Simulation summary

According to Stillinger-Weber (force field), Cd3Hg3Se2Te4 in Cm has a VRH shear modulus G of 19.23 GPa, a Hill-averaged Young's modulus of 50.58 GPa, a polycrystalline Poisson's ratio ν (Hill average) of 0.315, a polycrystalline P-wave velocity of 3.185 km s⁻¹, a polycrystalline transverse sound velocity of 1.655 km s⁻¹ and a Debye temperature from elastic wave velocities of 174.3 K.
According to hybrid DFT (HSE06), Sr4Sb2O in I4mm has a calculated lowest direct band-gap energy E_dir of 1.665 eV.
At the rVV10 level, TiNi2Al in Fm-3m shows a lowest zone-center optical phonon frequency (negative if imaginary) of 124.4 1/cm.
At the hybrid DFT (HSE06) level, SrTiPt2Sn in I-4m2 shows a stiffness matrix element C33 of 163.8 GPa, a stiffness matrix element C44 of 22.72 GPa, a polycrystalline Poisson's ratio ν (Hill average) of 0.393, a polycrystalline P-wave velocity of 3.810 km s⁻¹, a polycrystalline transverse sound velocity of 1.598 km s⁻¹ and a Debye temperature from elastic wave velocities of 193.7 K.
According to DFT (r2SCAN), hexagonal CdMgBa in No. 187 (lattice parameters set to BaMgAg values) has a lowest zone-center optical phonon frequency (negative if imaginary) of 75.52 1/cm.
At the r2SCAN+D3(BJ) level, tetragonal CdNaKS2 in No. 119 shows a conduction-band effective mass of 0.27 m_e.
At the DFT (PBEsol) level, tetragonal Mn3HfP2 in No. 107 shows a magnetic moment per atom of 1.0 Bohr magnetons per atom.
According to DFT (PBEsol), tetragonal CuRhYSi2 in No. 119 has a density of electronic states g(E) within roughly 0.2 eV on either side of the Fermi level of 0.585 states/eV per atom, a VRH shear modulus G of 64.62 GPa, a Hill-averaged Young's modulus of 168.9 GPa, a stiffness matrix element C11 of 217.8 GPa, a stiffness matrix element C12 of 80.52 GPa and a stiffness matrix element C13 of 123.8 GPa.
At the SevenNet-0 (machine-learned potential) level, W7Ru in C2/m shows a V/N of 16 Å³/atom.
According to DFT-LDA, hexagonal Al5C3N in No. 186 ((0001)-plane biaxial strain: +1%) has an energy relative to the unstrained structure of 2.866 meV per atom and a ⟨σ∥⟩ (tension positive) of 4.348 GPa.
According to PBEsol+SOC, tetragonal PdCo2FeN in No. 123 has a magnetic moment per atom of 1.2 Bohr magnetons per atom.
According to hybrid DFT (HSE06), Mg2In2O5 in R3m (-1.5% uniaxial strain along [0001]) has a calculated lowest direct band-gap energy E_dir of 3.140 eV.